We ran r2SCAN+rVV10 on (ethylcyclopentadienyl)(pyrrolyl)ruthenium adsorbed on a full inhibitor layer of acetylacetone (enol) (bound by Hacac → C5H7O2* + ½ H2; 3.4 per nm²), less one molecule per cell, on bare (100) face of TiN (surface cell area 1.78 nm²) and found that its shortest nitrogen–hydrogen distance, from the molecule to an inhibitor is 2.48 Å, its precursor Ru height relative to the top of the undisturbed layer (highest heavy atom) is 3.0 Å and its net QTAIM (Bader) charge of the adsorbed species is 0.00 e.
When the reaction Mo(PhEt)2 → Mo(PhEt)* + PhEt* (Mo(PhEt)2 = bis(ethylbenzene)molybdenum) on clean Co(0001) surface (surface cell area 1.47 nm²) is calculated with r2SCAN+rVV10 (remark: this method missed its lab check on barriers; a structure isn't fully relaxed; from a constrained structure, not a true saddle), the ΔETS (vs. separated reactants) is -1.81 eV.
We ran transition-state theory on r2SCAN+rVV10 on the reaction O-H* + Ru(tmm)(CO)3 → O-Ru(CO)3(tmm·H)* (Ru(tmm)(CO)3 = tricarbonyl(trimethylenemethane)ruthenium) at a full inhibitor layer of aniline (bound by aniline + OH* → C6H6N* + H2O; 3.6 per nm²) on wurtzite CoO(0001) with 5.7 bridging OH per nm² (a model of cobalt's native oxide) (1.40 nm² cell, gas at 10 Pa) (remark: not checked against measurements; an upper limit; from a constrained structure, not a true saddle; the true top may be higher; with estimated vibrations) and found that its log10 of the attempt frequency for reaction from the adsorbed state in s⁻¹ at 250 °C is 12.9 and its lg(k/s⁻¹) for the reaction starting from the adsorbed state, 250 °C is -14.6.
We ran r2SCAN+rVV10 on the reaction HfCl4 → HfCl3* + Cl* at a full inhibitor layer of butanethiol (bound by BuSH → C4H9S* + H*; 3.6 per nm²) on unpassivated (111)-oriented CoSi2 with a terminal Si-Co-Si trilayer (surface cell area 1.10 nm²) (remark: an unconfirmed saddle) and found that its Hf–Cl distance between the reacting atoms in the transition state is 3.02 Å, its Hf–Si distance between the reacting atoms in the transition state is 2.76 Å and its Cl–Si distance between the reacting atoms in the transition state is 2.33 Å.
When the reaction Cl* + Hf(MeCp)2Me(OMe) → Me* + Hf(MeCp)2Cl(OMe) (Hf(MeCp)2Me(OMe) = methoxo(methyl)bis(methylcyclopentadienyl)hafnium) on Si(100) (2×1) reconstructed surface with every dimer atom capped by one Cl (in-plane cell area 1.18 nm², pressure of the gas 10 Pa) is calculated with transition-state theory on rev-vdW-DF2//r2SCAN+rVV10 (remark: this method missed its lab check on sticking probabilities; a lower path may exist; the saddle covers only part of the step), the Arrhenius Ea of the reaction from the adsorbed state at 250 °C is 0.65 eV, the lg(k/s⁻¹) for the reaction starting from the adsorbed state, 250 °C is 5.5, the log10 of the back-reaction rate constant in s⁻¹ at 250 °C is -5.1 and the log10 of the reaction probability per surface collision at 250 °C is -8.5.
When the reaction [C6H6N]* + Ru(tmm)(CO)3 → [C6H6N]Ru(tmm)(CO)2* + CO (Ru(tmm)(CO)3 = tricarbonyl(trimethylenemethane)ruthenium) at a full inhibitor layer of aniline (bound by aniline → C6H6N* + ½ H2; 3.0 per nm²), less one molecule per cell, on clean Rh(111) surface (in-plane cell area 0.99 nm², pressure of the gas 10 Pa) is calculated with transition-state theory on r2SCAN+rVV10 (remark: not checked against measurements; from a constrained structure, not a true saddle; r2SCAN+rVV10's magnetism here may be an artefact; with estimated vibrations), the Arrhenius Ea of the reaction from the adsorbed state at 250 °C is 0.22 eV, the log10 of the attempt frequency for reaction from the adsorbed state in s⁻¹ at 250 °C is 11.3, the lg(k/s⁻¹) for the reaction starting from the adsorbed state, 250 °C is 9.2, the log10 of the back-reaction rate constant in s⁻¹ at 250 °C is 1.1 and the log10 of the gross forward rate per site in s⁻¹ at 250 °C, not corrected for the reverse reaction is 2.8.
When HfCl4 adsorbed on a full inhibitor layer of imidazole (bound by imidazole → C3H3N2* + ½ H2; 6.1 per nm²) on clean Cu(111) surface (in-plane cell area 1.48 nm², pressure of the gas 10 Pa) is calculated with transition-state theory on optB88-vdW//r2SCAN+rVV10 (remark: not checked against measurements; with estimated vibrations), the log10 of the fractional coverage of physisorbed or chemisorbed intact molecules in equilibrium with the gas at 250 °C, not counting reactions is -8.0.
When the initial uptake of tetrakis(dimethylamido)hafnium with no inhibitor on bare β-Mo2N(001) versus amorphous HfO2 with 6.7 OH per nm² (10 Pa precursor partial pressure) is calculated with transition-state theory on r2SCAN+rVV10 (no better than guessing on published processes) (remark: this method missed its lab check on sticking probabilities; first steps on ideal surfaces, not a film's selectivity; one patch of a glass that a learned potential made; the slab has a lower form; this approach missed its lab check on selectivity; uptake on Mo2N(001) may be too high), the log10 of the uptake rate ratio, Mo2N(001) versus HfO2, 150 °C is 0.0, the log10 of the uptake rate ratio, Mo2N(001) versus HfO2, 250 °C is 0.0 and the log10 of the uptake rate ratio, Mo2N(001) versus HfO2, 350 °C is 0.0.
We ran rev-vdW-DF2//r2SCAN+rVV10 on TaCl5 adsorbed on a full inhibitor layer of butanethiol (bound by BuSH → C4H9S* + ½ H2; 6.1 per nm²), less one molecule per cell, on clean W(110) surface (surface cell area 1.48 nm²) (remark: not checked against measurements; it binds more strongly between the inhibitors; the adsorbed precursor is ionized, so this holds only at about one per cell; the reference layer relaxed to a lower form) and found that its adsorption energy for molecular (undissociated) adsorption, negative if favorable is -0.86 eV.
We ran optB88-vdW//r2SCAN+rVV10 on the reaction HfCp(OMe)3 → Hf(C5H5)(OMe)2* + OMe* (HfCp(OMe)3 = (cyclopentadienyl)trimethoxohafnium) on bare C54-TiSi2(001) (1.57 nm² cell) (remark: not checked against measurements; other bonds change too; the slab has a lower form) and found that its reaction energy with the products still adsorbed, referenced to the separated reactants is -3.37 eV.
We ran transition-state theory on optB88-vdW//r2SCAN+rVV10 on the reaction Ru(PhEt)(Et-chd·H)* + H2 → RuH(PhEt)* + Et-chd·H2 on β-Si3N4(0001) with 6.0 OH and 6.0 NH per nm², carrying the product of O-H* + Ru(PhEt)(Et-chd) → O-Ru(PhEt)(Et-chd·H)* (in-plane cell area 1.50 nm², pressure of the gas 10 Pa) (remark: not checked against measurements; a lower path may exist; the slab has a lower form) and found that its Arrhenius Ea of the reaction from the adsorbed state at 250 °C is 0.76 eV, its lg(k/s⁻¹) for the reaction starting from the adsorbed state, 250 °C is 3.4 and its log10 of the reaction probability per surface collision at 250 °C is -9.6.
When the reaction RuCpEt(CO)2 → Ru(C5H5)Et(CO)* + CO* (RuCpEt(CO)2 = dicarbonyl(cyclopentadienyl)(ethyl)ruthenium) on amorphous RuO2 film on Ru(0001) bearing 3.8 OH/nm² (model of the native oxide on Ru) (surface cell area 1.57 nm²) is calculated with r2SCAN+rVV10 (remark: not checked against measurements; one patch of a glass that a learned potential made), the reaction energy with the products still adsorbed, referenced to the separated reactants is -0.72 eV.
When the reaction [C8H17O3P]H* + HfCp(NMe2)3 → [C8H17O3P]Hf(C5H5)(NMe2)2* + HNMe2 (HfCp(NMe2)3 = (cyclopentadienyl)tris(dimethylamido)hafnium) at a full inhibitor layer of octylphosphonic acid (bound by OctPO3H2 + OH* → PC8H17O3* + H* + H2O; 5.0 per nm²) on amorphous HfO2 with 6.7 OH/nm² (in-plane cell area 1.19 nm², pressure of the gas 10 Pa) is calculated with transition-state theory on r2SCAN+rVV10 (remark: not checked against measurements; from a constrained structure, not a true saddle; one patch of a glass that a learned potential made; the final products' energy is unknown; the reference layer relaxed to a lower form; with estimated vibrations), the log10 of net reaction events per site per second at 150 °C, disregarding competing reactions is -89.8, the log10 of net reaction events per site per second at 250 °C, disregarding competing reactions is -74.0 and the log10 of net reaction events per site per second at 350 °C, disregarding competing reactions is -63.3.
We ran rev-vdW-DF2//r2SCAN+rVV10 on the reaction Hf(MeCp)2Me2 → Hf(MeCp)Me2* + MeCp* (Hf(MeCp)2Me2 = dimethylbis(methylcyclopentadienyl)hafnium) at a full inhibitor layer of aniline (bound by aniline → C6H6N* + ½ H2; 1.9 per nm²) on clean Ru(0001) surface (surface cell area 1.57 nm²) (remark: not checked against measurements; from a constrained structure, not a true saddle; other bonds change too) and found that its ΔETS (vs. separated reactants) is 0.59 eV, its reaction barrier from the adsorbed state is 1.42 eV and its transition-state energy difference between the inhibited and uninhibited surfaces (inhibited − uninhibited, each at its best site) is 2.95 eV.
We ran transition-state theory on HSE06-D3(BJ)//r2SCAN+rVV10 on tetrakis(dimethylamido)hafnium adsorbed on a full inhibitor layer of (dimethylamino)dimethyl(octyl)silane (bound by SiMe2(nOct)(NMe2) + H* → SiC10H23* + C2H7N; 2.8 per nm²), less one molecule per cell, on amorphous SiO2 with 4.1 OH/nm² (surface cell area 1.45 nm²) (remark: not checked against measurements; a better pose may have been missed; one patch of a glass that a learned potential made; the reference layer relaxed to a lower form; the slab has a lower form; with estimated vibrations) and found that its Arrhenius activation energy of molecular desorption at 250 °C is 0.74 eV, its base-10 logarithm of the rate constant for desorption of the intact molecule in s⁻¹ at 150 °C is 10.3 and its base-10 logarithm of the rate constant for desorption of the intact molecule in s⁻¹ at 250 °C is 12.0.
We ran transition-state theory on rev-vdW-DF2//r2SCAN+rVV10 on the reaction MoO(OH)(acac)2* + H2 → MoHO(OH)(acac)* + Hacac on AlN(0001), with NH2 on three in four of the top Al atoms and NH3 on the rest, carrying the product of N-H* + MoO2(acac)2 → N-MoO(OH)(acac)2* (in-plane cell area 1.00 nm², pressure of the gas 10 Pa) (remark: not checked against measurements; an unconfirmed saddle; the polar slab has an unscreened field; the precursor's own reaction is doubtful; the saddle covers only part of the step; with estimated vibrations) and found that its log10 of the back-reaction rate constant in s⁻¹ at 250 °C is 5.6 and its log10 of the reaction probability per surface collision at 250 °C is -10.5.